heavily doped Ge (Fd-3m) with Ga substituting for 1.85% of the host atoms (8.1×10²⁰ cm⁻³), neutral dopants arranged periodically, fixed undoped r2SCAN cell, without spin-orbit interaction, E_c evaluated at L
functional: r²SCAN
remark: not checked against measurements
E_V − E_F: 0.361 eV
energy difference between the conduction band edge and the Fermi level (E_c − E_F): 0.771 eV

MoTe2 (2H polytype, P63/mmc) containing 4.1×10²⁰ Ta atoms per cm³ on 3.12% of its Mo lattice sites, neutral dopants periodically arranged in the layered bulk, cell fixed to the undoped r2SCAN+rVV10 one, spin-orbit interaction omitted
functional: TASK on r2SCAN+rVV10 geometries
remark: not checked against measurements; the sampled k-points may miss some valleys
penetration of the Fermi level into the valence band of the impurity-free host with as many holes in a uniform negative background: 0.114 eV

Si3Ge (space group P-4m2) in which Al replaces 6.25% of the Ge atoms (7.5×10²⁰ cm⁻³), ordered alloy, periodically repeated neutral dopants, lattice constants fixed at the undoped r2SCAN values, no SOC
functional: r²SCAN
remark: not checked against measurements
E_V − E_F: 0.270 eV
energy difference between the conduction band edge and the Fermi level (E_c − E_F): 0.800 eV

heavily doped InP (F-43m) with 3.7% substitution of In by Mg ([Mg] = 7.3×10²⁰ cm⁻³), periodic impurity array (q = 0), undoped r2SCAN+rVV10 latt. params., w/o SOC
functional: TASK on r2SCAN geometries
remark: not checked against measurements
penetration of the Fermi level into the valence band of the impurity-free host with as many holes in a uniform negative background: 0.204 eV

Si3Ge (P-4m2) at a substitutional In doping level of 1.5×10²¹/cm³ (4.17% of Si positions), ordered alloy, periodic array of neutral dopants, site beside 2 Si and 2 Ge, at the undoped r2SCAN lattice, site symmetry mm2, no spin-orbit coupling
functional: HSE06 on r2SCAN geometries
remark: not checked against measurements; another form is close in energy, and other methods may prefer it
E_V − E_F: 0.372 eV
energy difference between the conduction band edge and the Fermi level (E_c − E_F): 1.045 eV

Si3Ge (space group P-4m2) in which In replaces 1.56% of the Ge atoms (1.9×10²⁰ cm⁻³), ordered alloy, periodically repeated neutral dopants, lattice constants fixed at the undoped r2SCAN values, no SOC
functional: LAK on r2SCAN geometries
remark: not checked against measurements; the Fermi level is uncertain
E_V − E_F: 0.099 eV
energy difference between the conduction band edge and the Fermi level (E_c − E_F): 0.957 eV

heavily doped SiGe (F-43m) with 0.926% substitution of Si by Al ([Al] = 2.2×10²⁰ cm⁻³), ordered alloy, periodically repeated neutral dopants, lattice constants fixed at the undoped r2SCAN values, no SOC
functional: TASK on r2SCAN geometries
remark: not checked against measurements
penetration of the Fermi level into the valence band of the impurity-free host with as many holes in a uniform negative background: 0.153 eV

SiGe (F-43m) with Tl on 6.25% of the Ge sites (1.5×10²¹ cm⁻³), ordered alloy, periodic array of neutral dopants, at the undoped r2SCAN lattice, no spin-orbit coupling
functional: TASK on r2SCAN geometries
remark: not checked against measurements
penetration of the Fermi level into the valence band of the impurity-free host with as many holes in a uniform negative background: 0.499 eV

GaN (P63mc) with Mg on 6.25% of the Ga sites (2.7×10²¹ cm⁻³), periodic array of neutral dopants, at the undoped r2SCAN lattice, no spin-orbit coupling
functional: TASK on r2SCAN geometries
remark: not checked against measurements
penetration of the Fermi level into the valence band of the impurity-free host with as many holes in a uniform negative background: 0.273 eV

heavily doped InP (F-43m) with 3.7% substitution of In by Cd ([Cd] = 7.3×10²⁰ cm⁻³), periodic impurity array (q = 0), undoped r2SCAN+rVV10 latt. params., w/o SOC
functional: TASK on r2SCAN geometries
remark: not checked against measurements
E_V − E_F: 0.200 eV
energy difference between the conduction band edge and the Fermi level (E_c − E_F): 1.970 eV

heavily doped SiGe (F-43m) with 0.926% substitution of Ge by In ([In] = 2.2×10²⁰ cm⁻³), ordered alloy, periodically repeated neutral dopants, lattice constants fixed at the undoped r2SCAN values, no SOC
functional: TASK on r2SCAN geometries
remark: not checked against measurements
penetration of the Fermi level into the valence band of the impurity-free host with as many holes in a uniform negative background: 0.153 eV

Zn-doped GaAs (F-43m, 6.25% of Ga sites substituted, 1.4×10²¹ cm⁻³), neutral dopants arranged periodically, fixed undoped r2SCAN cell, without spin-orbit interaction
functional: LAK on r2SCAN geometries
remark: not checked against measurements
E_F depth below E_V (undoped host in the RBA, same hole density p): 0.342 eV
g(E_F) of the undoped host in the rigid-band model at equal hole concentration: 6.5e+21 per eV per cm³

heavily doped Si (Fd-3m) with Al substituting for 1.85% of the host atoms (9.2×10²⁰ cm⁻³), neutral dopants arranged periodically, fixed undoped r2SCAN cell, without spin-orbit interaction
functional: r²SCAN
remark: not checked against measurements
E_V − E_F: 0.278 eV
energy difference between the conduction band edge and the Fermi level (E_c − E_F): 0.956 eV

heavily thallium-doped silicon (Fd-3m, 3.12% of sites substituted, 1.5×10²¹ cm⁻³), neutral dopants arranged periodically, fixed undoped r2SCAN cell, without spin-orbit interaction
functional: LAK on r2SCAN geometries
remark: not checked against measurements
penetration of the Fermi level into the valence band of the impurity-free host with as many holes in a uniform negative background: 0.390 eV

WSe2 (2H polytype, P63/mmc) containing 5.0×10²⁰ P atoms per cm³ on 1.56% of its Se lattice sites, neutral dopants periodically arranged in the layered bulk, cell fixed to the undoped r2SCAN+rVV10 one, spin-orbit interaction omitted
functional: LAK on r2SCAN+rVV10 geometries
remark: not checked against measurements
E_F depth below E_V (undoped host in the RBA, same hole density p): 0.264 eV
g(E_F) of the undoped host in the rigid-band model at equal hole concentration: 4.2e+21 per eV per cm³

heavily doped Ge (Fd-3m) with Tl substituting for 1.56% of the host atoms (6.8×10²⁰ cm⁻³), neutral dopants arranged periodically, fixed undoped r2SCAN cell, without spin-orbit interaction, E_c evaluated at L
functional: LAK on r2SCAN geometries
remark: not checked against measurements
E_V − E_F: 0.296 eV
energy difference between the conduction band edge and the Fermi level (E_c − E_F): 0.919 eV

MoS2 (2H polytype, P63/mmc) containing 7.7×10²⁰ V atoms per cm³ on 4.17% of its Mo lattice sites, neutral dopants periodically arranged in the layered bulk, cell fixed to the undoped r2SCAN+rVV10 one, spin-orbit interaction omitted
functional: r2SCAN on r2SCAN+rVV10 geometries
remark: not checked against measurements
E_F depth below E_V (undoped host in the RBA, same hole density p): 0.382 eV
g(E_F) of the undoped host in the rigid-band model at equal hole concentration: 3.4e+21 per eV per cm³

heavily doped Si (Fd-3m) with Ga substituting for 0.781% of the host atoms (3.9×10²⁰ cm⁻³), neutral dopants arranged periodically, fixed undoped r2SCAN cell, without spin-orbit interaction
functional: TASK on r2SCAN geometries
remark: not checked against measurements
E_F depth below E_V (undoped host in the RBA, same hole density p): 0.187 eV
g(E_F) of the undoped host in the rigid-band model at equal hole concentration: 3.2e+21 per eV per cm³

2H-MoTe2 (P63/mmc) with Nb on 3.12% of the Mo sites (4.1×10²⁰ cm⁻³), bulk layered crystal, periodic array of neutral dopants, at the undoped r2SCAN+rVV10 lattice, no spin-orbit coupling
functional: TASK on r2SCAN+rVV10 geometries
remark: not checked against measurements
E_F depth below E_V (undoped host in the RBA, same hole density p): 0.113 eV
g(E_F) of the undoped host in the rigid-band model at equal hole concentration: 6.8e+21 per eV per cm³

2H-WSe2 (P63/mmc) with As on 6.25% of the Se sites (2.0×10²¹ cm⁻³), bulk layered crystal, periodic array of neutral dopants, at the undoped r2SCAN+rVV10 lattice, no spin-orbit coupling
functional: r2SCAN on r2SCAN+rVV10 geometries
remark: not checked against measurements; the sampled k-points may miss some valleys
penetration of the Fermi level into the valence band of the impurity-free host with as many holes in a uniform negative background: 0.461 eV

In-doped SiGe (F-43m, 6.25% of Ge sites substituted, 1.5×10²¹ cm⁻³), ordered alloy, periodically repeated neutral dopants, lattice constants fixed at the undoped r2SCAN values, no SOC
functional: LAK on r2SCAN geometries
remark: not checked against measurements
E_F depth below E_V (undoped host in the RBA, same hole density p): 0.442 eV
g(E_F) of the undoped host in the rigid-band model at equal hole concentration: 5.6e+21 per eV per cm³

MoSe2 (2H polytype, P63/mmc) containing 3.2×10²⁰ Nb atoms per cm³ on 2% of its Mo lattice sites, neutral dopants periodically arranged in the layered bulk, cell fixed to the undoped r2SCAN+rVV10 one, spin-orbit interaction omitted
functional: r2SCAN on r2SCAN+rVV10 geometries
remark: not checked against measurements
E_F depth below E_V (undoped host in the RBA, same hole density p): 0.180 eV
g(E_F) of the undoped host in the rigid-band model at equal hole concentration: 2.7e+21 per eV per cm³

Si3Ge (P-4m2) at a substitutional Al doping level of 1.5×10²¹/cm³ (4.17% of Si positions), ordered alloy, periodic array of neutral dopants, site beside 2 Si and 2 Ge, at the undoped r2SCAN lattice, site symmetry mm2, no spin-orbit coupling
functional: TASK on r2SCAN geometries
remark: not checked against measurements; another form is close in energy, and other methods may prefer it
E_F depth below E_V (undoped host in the RBA, same hole density p): 0.479 eV
g(E_F) of the undoped host in the rigid-band model at equal hole concentration: 5.3e+21 per eV per cm³

4H polytype of SiC (P6₃mc) with boron substituted for 2.78% of its silicon atoms (1.3×10²¹ dopants per cm³), neutral impurity under periodic boundary conditions, hexagonal-layer site surrounded by 4 C, site-symmetry group 3m, cell held at the undoped r2SCAN lattice, without spin-orbit coupling
functional: LAK on r2SCAN geometries
remark: not checked against measurements; another form is close in energy, and other methods may prefer it
E_F depth below E_V (undoped host in the RBA, same hole density p): 0.200 eV
g(E_F) of the undoped host in the rigid-band model at equal hole concentration: 1e+22 per eV per cm³

Cd-doped InP (F-43m, 6.25% of In sites substituted, 1.2×10²¹ cm⁻³), periodic impurity array (q = 0), undoped r2SCAN+rVV10 latt. params., w/o SOC
functional: r²SCAN
remark: not checked against measurements
penetration of the Fermi level into the valence band of the impurity-free host with as many holes in a uniform negative background: 0.271 eV

WSe2 (2H polytype, P63/mmc) containing 6.7×10²⁰ As atoms per cm³ on 2.08% of its Se lattice sites, neutral dopants periodically arranged in the layered bulk, cell fixed to the undoped r2SCAN+rVV10 one, spin-orbit interaction omitted
functional: r2SCAN on r2SCAN+rVV10 geometries
remark: not checked against measurements; the sampled k-points may miss some valleys
E_V − E_F: 0.271 eV
energy difference between the conduction band edge and the Fermi level (E_c − E_F): 1.356 eV

B-doped SiGe (F-43m, 6.25% of Si sites substituted, 1.5×10²¹ cm⁻³), ordered alloy, periodically repeated neutral dopants, lattice constants fixed at the undoped r2SCAN values, no SOC
functional: TASK on r2SCAN geometries
remark: not checked against measurements
E_F depth below E_V (undoped host in the RBA, same hole density p): 0.501 eV
g(E_F) of the undoped host in the rigid-band model at equal hole concentration: 5e+21 per eV per cm³

heavily indium-doped silicon (Fd-3m, 3.12% of sites substituted, 1.5×10²¹ cm⁻³), neutral dopants arranged periodically, fixed undoped r2SCAN cell, without spin-orbit interaction
functional: HSE06 on r2SCAN geometries
remark: not checked against measurements
penetration of the Fermi level into the valence band of the impurity-free host with as many holes in a uniform negative background: 0.397 eV

B-doped diamond (Fd-3m) with [B] = 2.8×10²¹ cm⁻³ (1.56 at.% on C sites), neutral dopants arranged periodically, fixed undoped r2SCAN cell, without spin-orbit interaction
functional: TASK on r2SCAN geometries
remark: not checked against measurements
penetration of the Fermi level into the valence band of the impurity-free host with as many holes in a uniform negative background: 0.597 eV

Si3Ge (space group P-4m2) in which Ga replaces 3.12% of the Ge atoms (3.8×10²⁰ cm⁻³), ordered alloy, periodically repeated neutral dopants, lattice constants fixed at the undoped r2SCAN values, no SOC
functional: r²SCAN
remark: not checked against measurements
penetration of the Fermi level into the valence band of the impurity-free host with as many holes in a uniform negative background: 0.187 eV

GaAs (F-43m) with C on 6.25% of the As sites (1.4×10²¹ cm⁻³), periodic array of neutral dopants, at the undoped r2SCAN lattice, no spin-orbit coupling
functional: TASK on r2SCAN geometries
remark: not checked against measurements
E_F depth below E_V (undoped host in the RBA, same hole density p): 0.364 eV
g(E_F) of the undoped host in the rigid-band model at equal hole concentration: 6.1e+21 per eV per cm³

Si3Ge (space group P-4m2) in which In replaces 6.25% of the Ge atoms (7.5×10²⁰ cm⁻³), ordered alloy, periodically repeated neutral dopants, lattice constants fixed at the undoped r2SCAN values, no SOC
functional: r²SCAN
remark: not checked against measurements
E_V − E_F: 0.259 eV
energy difference between the conduction band edge and the Fermi level (E_c − E_F): 0.717 eV